According to MACE-MPA-0 (machine-learned potential), sodium indium telluride (NaInTe2) (I4/mcm, no. 140) has an E_f of -0.61 eV atom⁻¹.